[DFT (PBE)] silicon dicarbodiimide in Pn-3m, cubic: E_form = -0.16 eV atom⁻¹
[r2SCAN meta-GGA] P3Ru in P-1, triclinic: E_form = -0.44 eV atom⁻¹